{"compound": "Ga2IrNi3Mn2", "space_group": "P-4m2", "method": "r2SCAN", "elastic stiffness constant C11 [GPa]": 307, "elastic stiffness constant C12 [GPa]": 59.6, "elastic stiffness constant C13 [GPa]": 166, "elastic stiffness constant C33 [GPa]": 211, "elastic stiffness constant C44 [GPa]": 122, "elastic stiffness constant C66 [GPa]": 13.4}
{"compound": "MnO5Se", "space_group": "C2/c", "method": "r2SCAN+U", "elastic stiffness constant C46 [GPa]": 7.5}